DFT results

Sn_Al at the Σ5 (310)[001] STGB of CsCl-type IrAl, one solute atom per 0.85 nm² / r2SCAN meta-GGA (remark: not checked against measurements) / segregation energy at the most stable site, relative to a substitutional site in bulk IrAl (negative = favorable segregation) -2.02 eV
S substituting for Ir at the coincidence interface of IrAl(110) with O-terminated α-quartz SiO2(0001), one solute atom per 1.27 nm², matched at 10:6 surface cells, rotated by 0°, SiO2 strained by 1.4% and -0.6% / DFT (PBEsol) (remark: not checked against measurements; an idealized interface, with no sites tried inside the SiO2; the partner has distorted; the solute relaxes over 1 Å off that site) / segregation energy at the most stable site, relative to a substitutional site in bulk IrAl (negative = favorable segregation) -4.04 eV